Simulation summary

r2SCAN gives a gallium vacancy near the interface of Al2O3 with the (110) surface of In0.5Ga0.5As (9.1 Å into the In0.5Ga0.5As from interface 2, the lower (110) face of In0.5Ga0.5As against Al2O3, at a site bonded to 4 As, Fermi level at the VBM of In0.5Ga0.5As, against α-Ga) (remark: one site in one model; the defect moves or rebonds away from this site; not checked against measurements) an E_form(q = +3) of 3.70 eV, an E_form(q = +2) of 3.52 eV, an E_form(q = +1) of 2.87 eV and an E_form(q = 0) of 3.43 eV.